Computed values

Crystal  System  Method  Remark  Result
reaction Ir(hfac)(CO)2* → Ir(CO)2* + hfac* on Ir(111) precovered with 4.3 C2H5 per nm²  1.61 nm² cell, hfac: hexafluoroacetylacetonate  harmonic transition-state theory on RPBE//rev-vdW-DF2  the barrier may be too high, as the path starts above the reactants' lowest state; may be too fast, as any rise to the separated fragments isn't counted; the reactant is unbound in this method, so this means little  log10 of the forward rate constant in s⁻¹ (200 °C) -19.5; log10 of the forward rate constant in s⁻¹ (300 °C) -14.0; log10 of the forward rate constant in s⁻¹ (400 °C) -10.1
the reaction MoCl5* → MoCl4* + Cl* on Mo(110) precovered with 10.7 Si per nm²  1.12 nm² cell  harmonic transition-state theory on optB88-vdW//rev-vdW-DF2  the same calculation in rev-vdW-DF2 missed its lab check on clean surfaces' barriers; an adsorbed state may be short-lived; it may split as it lands; no saddle, as the path falls straight to the products; may be too fast, as any rise to the separated fragments isn't counted  log10 of the forward rate constant in s⁻¹ (200 °C) 9.6; log10 of the forward rate constant in s⁻¹ (300 °C) 10.1; log10 of the forward rate constant in s⁻¹ (400 °C) 10.4
CH3CH2I* → CH2CH2I* + H* on ethylbenzene-precovered Ru(0001) (1.3 molecules/nm²)  1.59 nm² cell, PhEt: ethylbenzene  harmonic transition-state theory on optB88-vdW//rev-vdW-DF2  the same calculation in rev-vdW-DF2 missed its lab check on clean surfaces' barriers; may be too fast, as any rise to the separated fragments isn't counted; a reactant or product has no intact minimum; further bonds break past the saddle  log10 of the forward rate constant in s⁻¹ (200 °C) 12.2; log10 of the forward rate constant in s⁻¹ (300 °C) 12.3; log10 of the forward rate constant in s⁻¹ (400 °C) 12.4
the reaction Al(C2H5)F* → Al(C2H5)* + F* on Al-terminated NiAl(100)  -  harmonic transition-state theory on RPBE//rev-vdW-DF2  -  log10 of the forward rate constant in s⁻¹ (200 °C) 9.4; log10 of the forward rate constant in s⁻¹ (300 °C) 10.0; log10 of the forward rate constant in s⁻¹ (400 °C) 10.5; log10 of the backward rate constant in s⁻¹ (300 °C, per site at unit coverages) 5.1
the reaction Rh(hfac)(CO)2* → Rh(CO)2* + hfac* on Rh(111) precovered with 10.2 Si per nm²  1.57 nm² cell, hfac: hexafluoroacetylacetonate  harmonic transition-state theory on rev-vdW-DF2  this method missed its lab check on clean surfaces' barriers; the surface itself rearranges; may be too fast, as any rise to the separated fragments isn't counted  log10 of the forward rate constant in s⁻¹ (200 °C) 10.7; log10 of the forward rate constant in s⁻¹ (300 °C) 11.2; log10 of the forward rate constant in s⁻¹ (400 °C) 11.5
reaction Hf(MeCp)2* → Hf(cyclo[C(CH2)CHCHCHCH])(MeCp)* + H* on Hf/N-terminated HfN(100)  -  harmonic transition-state theory on optB88-vdW//rev-vdW-DF2  the same calculation in rev-vdW-DF2 missed its lab check on barriers; the barrier may be too low, as DFT didn't follow the whole path  log10 of the forward rate constant in s⁻¹ (200 °C) 8.2; log10 of the forward rate constant in s⁻¹ (300 °C) 9.0; log10 of the forward rate constant in s⁻¹ (400 °C) 9.5